Lu2MoWN6 (R3) | DFT-PBEsol | energy of mixing from LuWN3 and LuMoN3 in the R3c structure: 2.218 meV/atom